S3SnTi in Pnma, orthorhombic by r2SCAN+rVV10 → average self-force constant of Ti 125 N/m, average self-force constant of Sn 87 N/m, average self-force constant of S 119 N/m
GaHf3N2 in P6_3/mmc, hexagonal by r2SCAN → average self-force constant of Ga 98 N/m, average self-force constant of Hf 233 N/m, average self-force constant of N 211 N/m
ruthenium(III) bromide (RuBr3) in P6_3/mcm, hexagonal by r2SCAN+rVV10 → average self-force constant of Ru 229 N/m, average self-force constant of Br 103 N/m
CaVF6 in P-1 by r2SCAN+U → average self-force constant of Ca 141 N/m, average self-force constant of V 561 N/m, average self-force constant of F 124 N/m
AgAsSr in P-62m, hexagonal by r2SCAN → average self-force constant of Sr 84 N/m, average self-force constant of Ag 32 N/m, average self-force constant of As 84 N/m
PtS8Sn3 in R-3m, rhombohedral by r2SCAN+rVV10 → average self-force constant of Pt 352 N/m, average self-force constant of Sn 190 N/m, average self-force constant of S 141 N/m
IrO5P in C2/c, monoclinic by r2SCAN → average self-force constant of Ir 701 N/m, average self-force constant of P 847 N/m, average self-force constant of O 326 N/m
Ca2Cu3O5 in Cmmm by r2SCAN → average self-force constant of Ca 108 N/m, average self-force constant of Cu 247 N/m, average self-force constant of O 161 N/m
LaY7O12 in C2/c by r2SCAN → average self-force constant of La 223 N/m, average self-force constant of Y 243 N/m, average self-force constant of O 156 N/m
SeTe2 in R3m, rhombohedral by r2SCAN+rVV10 → average self-force constant of Te 83 N/m, average self-force constant of Se 54 N/m
Al3NO3 in R-3m, rhombohedral by r2SCAN → average self-force constant of Al 342 N/m, average self-force constant of O 269 N/m, average self-force constant of N 405 N/m
zinc-blende manganese telluride by r2SCAN+rVV10 → average self-force constant of Mn 91 N/m, average self-force constant of Te 104 N/m
Sn2O3 in R-3 by r2SCAN+rVV10 → average self-force constant of Sn 303 N/m, average self-force constant of O 199 N/m
CrB-type manganese monoboride by r2SCAN → average self-force constant of Mn 256 N/m, average self-force constant of B 228 N/m
KNaSmTaO5 in P4/nmm by r2SCAN → average self-force constant of K 32 N/m, average self-force constant of Na 81 N/m, average self-force constant of Sm 190 N/m, average self-force constant of Ta 699 N/m, average self-force constant of O 207 N/m
K2MnP2S6 in P2_1/c, monoclinic by r2SCAN+rVV10 → average self-force constant of K 22 N/m, average self-force constant of Mn 69 N/m, average self-force constant of P 392 N/m, average self-force constant of S 144 N/m